## cubic perovskite barium metatitanate, -2.4% uniaxial strain along [110]
TPSS results
computed E_g: 1.78 eV
measured: unstrained BaTiO3 (Pm-3m): band gap = 3.41 eV (thermal gap from high-temperature equilibrium conductivity (above 600 C), conductivity minimum vs PO2)

## rock-salt yttrium monoarsenide [#225], on the lattice of YP
r²SCAN results
DOS near E_F (about ±0.2 eV): 0.088 states/eV per atom

## β-plumbic oxide [#136], -1% uniaxial strain along [001]
PW91 results
softest optical mode frequency at q = 0 (negative if unstable): -97.62 cm⁻¹

## ordered Hf₀.₅Zr₀.₅O₂ [#115]
MACE-MPA-0+D3(BJ) (machine-learned potential) results
modulus of rigidity (Hill average): 47.61 GPa
VRH-averaged elastic modulus E: 131.7 GPa
second-order elastic constant C11: 349.4 GPa
second-order elastic constant C12: 240.3 GPa
second-order elastic constant C13: 64.69 GPa
second-order elastic constant C33: 303.7 GPa